DFT results

Crystal & Space group & Functional & Result \\
\hline
Fe$_3$Sc$_2$Si & P6$_3$/mmc, hexagonal & DFT-r2SCAN & plasma frequency 1.05 eV; rms Fermi velocity 1.91 ×10⁵ m/s; resistivity times mean free path 90.4 ×10⁻¹⁶ Ω m²; lowest plasma frequency 0.96 eV; highest plasma frequency 1.20 eV; resistivity times mean free path along best axis 67.9 ×10⁻¹⁶ Ω m² \\
Ba6P2N & P21/c & r²SCAN+rVV10 & energy of formation -0.9 eV per atom \\
InHfSc$_2$C & P4/mmm, tetragonal & DFT-r2SCAN & permittivity at 633 nm (ε1) 15; permittivity at 633 nm (ε2) 18 \\
VPaPbO$_5$ & C2/c, monoclinic & DFT-r2SCAN & mean Bader charge (Pb) 1.44 e; mean Bader charge (Pa) 2.95 e; mean Bader charge (V) 1.89 e; mean Bader charge (O) -1.26 e \\
WMo & P21/m & DFT-r2SCAN & interband ε2 (0.5 eV) 21; interband ε2 (0.75 eV) 25; interband ε2 (1 eV) 21; interband ε2 (1.25 eV) 18; interband ε2 (1.5 eV) 20; interband ε2 (2 eV) 29 \\
Nb$_2$Ta$_2$TiB$_6$ & Cmmm, orthorhombic & DFT-r2SCAN & energy of formation -0.9 eV per atom \\
RhTi$_3$ & Pm$\bar{3}$n, cubic & DFT-r2SCAN & volume 16 Å³ per atom \\
Sc$_3$Ge$_2$ & R$\bar{3}$, rhombohedral & DFT-r2SCAN & electrons per atom (filled shells, Sc 3d) 1.8; band centre from the Fermi level (filled shells, Sc 3d) -1.77 eV; electrons per atom (filled shells, Ge 4s) 1.4; band centre from the Fermi level (filled shells, Ge 4s) -8.62 eV; electrons per atom (filled shells, Ge 4p) 3.4; band centre from the Fermi level (filled shells, Ge 4p) -2.43 eV \\
Pt$_2$SrBa$_3$O$_9$ & P$\bar{3}$m1, trigonal & DFT-r2SCAN & shear modulus 56.0 GPa; Young's modulus 145 GPa; Poisson ratio 0.30; density 7.71 g/cm³; hydrostatic bulk modulus 117 GPa; universal anisotropy index 0.38 \\
Bi$_2$HgRb$_4$ & R$\bar{3}$m, rhombohedral & r²SCAN+rVV10 & hole mass (in the ab plane) 2.0 m_e; hole mass (along c) 14 m_e \\
SrMn(SeO3)2 & P21/c & r²SCAN+U & mean Bader basin volume (Sr) 16.9 Å³; mean Bader basin volume (Mn) 11.1 Å³; mean Bader basin volume (Se) 17.4 Å³; mean Bader basin volume (O) 16.0 Å³ \\
AgTl$_2$KF$_8$ & Pmmm, orthorhombic & DFT-r2SCAN & field gradient Vzz (Ag) -4.32 ×10²¹ V/m²; field gradient's asymmetry (Ag) 0.04 \\